formula & space group & system & theory & remark & result \\
\hline
baddeleyite-type hafnium dioxide & - & Ru on the Hf site (Ru$_\text{Hf}$), total magnetic moment 2 μB for q = 0 and 1 μB for q = -1 & HISS & such values missed their lab check & vertical optical emission energy, conduction band to defect, charge 0 before capture 2.52 eV; vertical absorption energy for exciting an electron from the defect at charge -1 to the conduction band 4.37 eV \\
α-quartz SiO2 & P3221 & interstitial C, net spin 1 μB at charge -1 and 0 μB at charge -2 & DD-r2SCAN & such values missed their lab check & vertical optical emission energy, conduction band to defect, charge -1 before capture 0.34 eV; vertical absorption energy for exciting an electron from the defect at charge -2 to the conduction band 3.18 eV; vertical emission energy for radiative capture of a hole by the defect in charge state -2 7.40 eV; Franck-Condon photoionization energy for hole release from charge -1 10.24 eV \\
silicon & - & Ga-vacancy complex (v$_\text{Si}$–Ga$_\text{Si}$), total magnetic moment 1 μB for q = 0 and 2 μB for q = -1 & DD-r2SCAN & the spin is unsure; such values missed their lab check & vertical optical emission energy, conduction band to defect, charge 0 before capture 0.36 eV; vertical absorption energy for exciting an electron from the defect at charge -1 to the conduction band 0.68 eV; vertical emission energy for radiative capture of a hole by the defect in charge state -1 0.47 eV; Franck-Condon photoionization energy for hole release from charge 0 0.79 eV \\